First-principles data

BaMgPdCd (R3m, No. 160) | HSE06 | average volume per atom: 28.9 A^3/atom
SrAsH (P21/m), -1.6% biaxial strain in the (010) plane | PET-OMAD-S (machine-learned potential) | E<sub>strained</sub> − E<sub>unstrained</sub>: 2.244 meV atom⁻¹ | mean biaxial stress (tension positive): -1.089 GPa
Li<sub>2</sub>Cu<sub>2</sub>TiS<sub>4</sub> (I-42m, No. 121) | PBEsol | K<sub>0</sub>: 46 GPa
SrLa<sub>2</sub>Ag (P4mm, No. 99) | PBEsol | DOS near E<sub>F</sub> (about ±0.2 eV): 1.167 states/eV per atom | isotropic shear modulus μ (Hill approximation): 15.45 GPa | Hill-averaged Young's modulus: 39.06 GPa | C11: 51.28 GPa | C12: 12.05 GPa | C13: 21.68 GPa
MgIn<sub>2</sub>GeN<sub>4</sub> (I-42m, No. 121), -1.5% biaxial strain in the (100) plane, other dimensions held | RS-DDH | calculated min. direct gap: 2.243 eV
Ta<sub>2</sub>PtPd (Cmmm, No. 65), +1% biaxial strain in the (001) plane | WC | calculated E<sub>gap</sub>: 0.00 eV
MgPd<sub>2</sub>Al (Fm-3m, No. 225) | r2SCAN-L | average volume per atom: 14.9 A^3/atom
SrCuAsF (P4/nmm) | PBEsol+D3(BJ) | DOS near E<sub>F</sub> (about ±0.2 eV): 0.379 states/eV per atom